Simulation summary

NiRhCu₈ (P2/m, No. 10) by PET-OMat-S (machine-learned potential) -> V/N 12.0 A^3/atom
Mo₂RuAl₉ (P312, No. 149) by PET-MAD-S 1.6 (machine-learned potential) -> formation energy -0.26 eV per atom
LaYTa₂O₈ (P2, No. 3) by DFT (r2SCAN) -> mh* (harmonic average over directions) 2.114 m₀
Ba₂CuNiGe₆ (Amm2, No. 38) by MACE-MPA-0 (machine-learned potential) (remark: without LO-TO splitting) -> highest phonon wavenumber at q = 0 (without LO–TO splitting) 193 1/cm
In₂Al₂As₃P (Amm2, No. 38) by DFT-PBEsol -> formation energy -0.32 eV per atom
W2MoB2 (P4/mbm) by hybrid DFT (HSE06) -> average DOS within approximately ±0.2 eV of the Fermi level 0.344 states/eV per atom
MgTaRu₂ (P4/mmm, No. 123) by hybrid DFT (HSE06) -> V/N 15.2 A^3/atom
Y₂H₂SeS₃ (Pm, No. 6), +0.75% uniaxial strain along [010] by r²SCAN+D3(BJ) -> longest Se–X distance (X = first-shell neighbor) 2.890 Å, average transverse strain -0.173 %
TaW₂N₃ (P4/mmm, No. 123) by LDA+SOC -> average DOS within approximately ±0.2 eV of the Fermi level 0.234 states/eV per atom
Cd₆HgSe₃Te₄ (R3m, No. 160) by HSEsol -> calculated Eg (direct) 0.696 eV, mh* (harmonic average over directions) 0.219 m₀
Li₂MnSnSe₄ (I4̄, No. 82), -3% biaxial strain in the (001) plane by hybrid DFT (HSE06) -> max. Γ phonon freq. (computed cell) 365.6 1/cm, highest spin magnetic moment among all atomic sites 4.527 μB, ΔE vs. the undeformed cell 5.053 meV/atom, half-trace of the in-plane stress tensor (compression negative) -1.095 GPa
InAl₄P₃Sb₂ (R3m, No. 160) by PET-OMAD-S (machine-learned potential) -> elastic modulus C44 25.89 GPa, Poisson's ratio (Voigt–Reuss–Hill average) 0.303, empirically predicted hardness HV 4.373 GPa, vL (polycrystal) 5.214 km/s, S-wave velocity of the polycrystalline material 2.772 km/s, ΘD (elastic) 316.9 K
AlBAs2 (P-4m2), +1.5% biaxial strain in the (001) plane by RS-DDH -> calculated energy gap 1.15 eV
FeCd₂Ag (P4/mmm, No. 123) by DFT-PBEsol -> vL (polycrystal) 3.893 km/s, S-wave velocity of the polycrystalline material 1.790 km/s, ΘD (elastic) 235.3 K
Zr₂SSe₂Te (P3m1, No. 156) by BEEF-vdW -> formation energy -1.29 eV per atom
SrLa2AlC (P4/mmm), on the lattice of SrLa2AlO by OFR2 -> average DOS within approximately ±0.2 eV of the Fermi level 1.004 states/eV per atom
B₅N₂P₂As (I4̄m2, No. 119), -2% uniaxial strain along [001] by DFT (r2SCAN) -> ΔE vs. the undeformed cell 5.067 meV/atom, uniaxial stress (tension positive) -8.143 GPa
MgZr₂Rh (P4mm, No. 99) by MS-B86bl -> average DOS within approximately ±0.2 eV of the Fermi level 0.500 states/eV per atom, mean Fermi speed 3.917 10⁵ m/s
NaCaTeI (R3m) by PET-OMAD-S (machine-learned potential) -> V/N 32.9 A^3/atom
SnPtS₂Se₂ (P3m1, No. 156) by rVV10 -> wavenumber of the lowest-lying optical phonon at the Brillouin zone centre (negative if imaginary) 16.90 1/cm
SrScSn (P4/nmm, No. 129) by vdW-DF-cx -> formation energy -0.62 eV per atom
Hf2Ru (P-3m1) by PET-MAD-S 1.6 (machine-learned potential) -> formation energy -0.40 eV per atom
Na3LiCl3Br (P4/mmm) by hybrid DFT (HSE06) -> calculated energy gap 6.36 eV
Al₅P₂As₂Bi (R3m, No. 160) by r²SCAN+D3(BJ)-ATM -> average DOS within approximately ±0.2 eV of the Fermi level 0.050 states/eV per atom